DFT results

With PET-OMat-S (machine-learned potential), we obtain for rhombohedral NdAuAl4Ge2 (R-3m, #166) (-1% equibiaxial strain in (10-10)) a total energy per atom referenced to zero strain of 1.674 meV/atom and an average in-plane normal stress (+ tensile, − compressive) of -1.330 GPa. Calculations on monoclinic InSb3Te6 (Cm, #8) (+5.4% shear deformation between [001] and [010]) with r2SCAN+D3(BJ) yield a total energy per atom referenced to zero strain of 6.140 meV/atom and a shear stress of 1.117 GPa. With PET-OMat-S (machine-learned potential), we obtain for PdNiSn2 (Pmc21) (+3% uniaxial strain along [010], other dimensions held) a total energy per atom referenced to zero strain of 4.944 meV/atom and a uniaxial normal stress (compression negative) of 2.682 GPa. Calculations on monoclinic ordered WS0.25Se1.75 (Cm, #8) (+3% strain applied along the [100] axis) with r2SCAN+rVV10 yield a total energy per atom referenced to zero strain of 1.917 meV/atom and a uniaxial normal stress (compression negative) of 0.978 GPa. Calculations on monoclinic ordered Sc0.875In0.125N (C2/m, #12) (-0.5% equibiaxial strain in (010)) with PET-MAD-S 1.6 (machine-learned potential) yield a total energy per atom referenced to zero strain of 0.785 meV/atom and an average in-plane normal stress (+ tensile, − compressive) of -2.236 GPa. Calculations on rhombohedral In7P5As2 (R3m, #160) (under biaxial strain of +1.5% in the (0001) plane, other dimensions fixed) with SevenNet-0 (machine-learned potential) yield a total energy per atom referenced to zero strain of 4.740 meV/atom and an average in-plane normal stress (+ tensile, − compressive) of 1.714 GPa. With SevenNet-l3i5 (machine-learned potential), we obtain for a sheet of GeAsSe (+2% uniaxial strain in its plane, at right angles to a shortest lattice vector) a total energy per atom referenced to zero strain of 1.019 meV/atom and a uniaxial stress (tension positive) of 0.374 N/m. With r²SCAN, we obtain for cubic ordered Mg0.75Cd0.25O (Pm-3m, #221) (-1% equibiaxial strain in (111)) a total energy per atom referenced to zero strain of 2.870 meV/atom and an average in-plane normal stress (+ tensile, − compressive) of -3.521 GPa. With LDA, we obtain for rhombohedral ordered In0.5Ga0.5Se0.5Te0.5 (R3m, #160) (+1.5% equibiaxial strain in (0001)) a total energy per atom referenced to zero strain of 3.339 meV/atom and an average in-plane normal stress (+ tensile, − compressive) of 1.236 GPa. Calculations on tetragonal ordered Cd0.5Hg0.5Te (P-4m2, #115) (under biaxial strain of +2% in the (100) plane, other dimensions fixed) with Stillinger-Weber (force field) yield a total energy per atom referenced to zero strain of 7.979 meV/atom and an average in-plane normal stress (+ tensile, − compressive) of 1.824 GPa. Calculations on tetragonal ordered CdS0.5Se0.5 (P4/mmm, #123) (+1% equibiaxial strain in (001)) with PBEsol yield a total energy per atom referenced to zero strain of 1.576 meV/atom and an average in-plane normal stress (+ tensile, − compressive) of 1.361 GPa. With PET-MAD-S 1.6 (machine-learned potential), we obtain for wurtzite SiGe (P63mc) (-2.25% uniaxial strain along [1-100], other dimensions held) a total energy per atom referenced to zero strain of 5.427 meV/atom and a uniaxial normal stress (compression negative) of -3.623 GPa. With PBE, we obtain for Ca2AuAs (Fm-3m) (+3% biaxial strain in the (110) plane, other dimensions held) a total energy per atom referenced to zero strain of 14.89 meV/atom and an average in-plane normal stress (+ tensile, − compressive) of 3.062 GPa. With PET-OMat-S (machine-learned potential), we obtain for tetragonal Cu2ZnGeTe4 (I-42m, #121) (+1.5% strain applied along the [001] axis) a total energy per atom referenced to zero strain of 0.764 meV/atom and a uniaxial normal stress (compression negative) of 0.593 GPa. With rev-vdW-DF2, we obtain for hexagonal NbMoSe2Te2 (P-6m2, #187) (under biaxial strain of +2% in the (0001) plane, other dimensions fixed) (remark: doubtful) a total energy per atom referenced to zero strain of 9.148 meV/atom. With PET-OMat-S (machine-learned potential), we obtain for a two-dimensional structure of CoNiO4 (uniaxially strained by -1% along a shortest lattice vector) a total energy per atom referenced to zero strain of 0.983 meV/atom and a uniaxial stress (tension positive) of -1.383 N/m. Calculations on orthorhombic titanium orthosilicate (TiSiO4) (Cmmm, #65) (under biaxial strain of +3% in the (001) plane, other dimensions fixed) with PET-MAD-S 1.6 (machine-learned potential) yield a total energy per atom referenced to zero strain of 24.52 meV/atom and an average in-plane normal stress (+ tensile, − compressive) of 13.11 GPa. Calculations on orthorhombic hafnium germanate (HfGeO4) (Cmmm, #65) (under uniaxial strain of +1.5% in the [010] direction, other dimensions fixed) with PBE yield a total energy per atom referenced to zero strain of 3.328 meV/atom and a uniaxial normal stress (compression negative) of 6.628 GPa. Calculations on monoclinic InGaO3 (Cm, #8) (-3% equibiaxial strain in (100)) with MACE-MPA-0 (machine-learned potential) yield a total energy per atom referenced to zero strain of 10.74 meV/atom and an average in-plane normal stress (+ tensile, − compressive) of -4.504 GPa. With PET-OMAD-S (machine-learned potential), we obtain for orthorhombic AuAg2Sn3 (Fmm2, #42) (under uniaxial strain of -3% in the [100] direction, other dimensions fixed) a total energy per atom referenced to zero strain of 6.365 meV/atom and a uniaxial normal stress (compression negative) of -3.362 GPa. Calculations on Al2InGaO6 (R3) (-1.6% uniaxial strain along [11-20]) with PBEsol yield a total energy per atom referenced to zero strain of 2.502 meV/atom and a uniaxial normal stress (compression negative) of -4.909 GPa. Calculations on tetragonal RuNiAl2 (P4/mmm, #123) (-3% equibiaxial strain in (001)) with PET-OMat-S (machine-learned potential) yield a total energy per atom referenced to zero strain of 21.79 meV/atom and an average in-plane normal stress (+ tensile, − compressive) of -9.150 GPa. With PBE+D3, we obtain for trigonal K2Sb2Al2O7 (P-3m1, #164) (+2.4% shear deformation between [1-100] and [0001]) a total energy per atom referenced to zero strain of 0.328 meV/atom and a shear stress of 0.251 GPa. With PET-MAD-S 1.6 (machine-learned potential), we obtain for monoclinic ordered W0.6Mo0.4 (C2/m, #12) (+1.5% shear deformation between [001] and [010]) a total energy per atom referenced to zero strain of 1.186 meV/atom and a shear stress of 1.619 GPa.